Task: estimate the DFT-PBEsol result for a substitutional Nb impurity at the Ta site in TaWS4 (tantalum tungsten sulfide) (P-6m2, No. 187) (1 in 4).
Answer: density of electronic states g(E) within roughly 0.4 eV on either side of the Fermi level 0.332 states/eV per atom